DFT results

BEEF-vdW, on RPBE's structures run on Pd17In4Se4 (I4/m), (110) surface finished: E_ads(O) from BEEF-vdW = 1.45 eV, OOH adsorption energy (BEEF-vdW) = 3.29 eV, oxygen adsorption energy minus OOH adsorption energy calculated with the BEEF-vdW functional = -1.84 eV
r2SCAN meta-GGA run on triclinic BaSi7P10 (001) surface (P1, #1) (remark: may be polar) finished: γ_surf = 0.79 J/m²
r2SCAN meta-GGA run on monoclinic Mn16Rh15GaSi16 (Cm, #8) finished: average volume per atom = 13.9 A^3/atom
r2SCAN meta-GGA run on GdMnAl4 (Cmcm) finished: shear modulus of elasticity = 51 GPa, modulus of elasticity = 127 GPa
r2SCAN, quasi-harmonic to first order run on tetragonal ZrTi2Ga4 (I4/mmm, #139) finished: direction-averaged linear expansion coefficient α_L(300 K) computed with the r2SCAN functional = 11.2 ×10⁻⁶ K⁻¹, mean linear CTE (300–1000 K, r2SCAN) = 11.8 ×10⁻⁶ K⁻¹, thermodynamic Gruneisen parameter γ_th at room temperature from the r2SCAN meta-GGA = 1.69, α_V B_T (300 K, r²SCAN) = 4.01 MPa/K
r2SCAN meta-GGA run on tetragonal Y2Cu2Pb (201) surface (P4/mbm, #127) (remark: on (201), with the saddle 0.70 eV below the gas) finished: DFT-r2SCAN reaction barrier for H2O dissociation starting from the free molecule and clean surface = 0.00 eV
r2SCAN meta-GGA run on Co3Al3Si4 (Im-3m) finished: ρ_calc = 4.73 g/cm^3, energy above the lowest-energy combination of other phases = 41 meV atom⁻¹, cohesion energy = 4.71 eV/atom, total density of states (TDOS) at E_F = 0.27 per eV per atom
r2SCAN meta-GGA run on Hf2Pt3 (I4/mmm) finished: total magnetic moment per atom = 0.00 μB/atom
r2SCAN meta-GGA run on tetragonal BaSrTi2O6 (100) surface (I4mm, #107) finished: ionization potential = 6.30 eV
HSE06 hybrid DFT run on tetragonal HfZr3O8 (I-42m, #121) finished: formation energy = -3.57 eV/atom
the study of adsorption in HSE06+D4 (starting from r2SCAN's structures) run on wolframite-type MgMoO4 (010) surface, slab: large finished: CO adsorption energy (HSE06+D4) = -0.38 eV, H2O adsorption energy (HSE06+D4) = -0.89 eV, E_ads(CO) − E_ads(H2O) (HSE06+D4) = 0.51 eV
HSE06 hybrid DFT run on triclinic Sr14Nb6O29 (P1, #1), nonmagnetic calculation finished: computed E_gap = 5.21 eV